DFT-r2SCAN run on rock-salt dysprosium phosphide, (100) facet finished: E_surf = 0.84 J/m²
r2SCAN+rVV10 run on Hg2CdTeS2 (Cmc21), (100) surface finished: E_surf = 0.28 J/m²
DFT-r2SCAN run on LuIrPtSi2 (P4/nmm, no. 129), (104) facet finished: E_surf = 1.83 J/m²
DFT-r2SCAN run on Y2FeCo2 (Immm, no. 71), (001) facet finished: E_surf = 1.22 J/m²
DFT-r2SCAN run on Zr2Co21B6 (Fm-3m, no. 225), (111) facet finished: E_surf = 2.42 J/m²
DFT-r2SCAN run on Fe3GaAl2 (P4/mmm, no. 123), (103) facet finished: E_surf = 1.49 J/m²
DFT-r2SCAN run on anti-CdI2-type tantalum hemicarbide, (01-11) facet finished: E_surf = 2.68 J/m²
DFT-r2SCAN run on ScNi2 (Fd-3m), (111) surface, no spin finished: E_surf = 2.10 J/m²